| crystal | symmetry | functional | remark | result |
|---|---|---|---|---|
| Cu4Si2TeSe5 | Cm | HSE06 | doubtful | CBM effective mass 0.29 mₑ |
| TaNbGe | P4/nmm | PBEsol | - | E_form -0.35 eV per atom |